{"compound": "short-circuited NiAl/BaTiO3/NiAl (001) heterostructure with Ni-terminated NiAl and with BaTiO3 in the tetragonal P4mm phase", "system": "17 cation planes thick, ending in BaO, CsCl-type NiAl strained to fit the film, abrupt single-domain model", "method": "PBEsol on r2SCAN+rVV10 geometries", "remark": "the same calculation in r2SCAN+rVV10 missed its lab check; includes any change in the interface's bonding", "n-type SBH difference between polarization states (away from minus toward the electrode) [eV]": 0.21}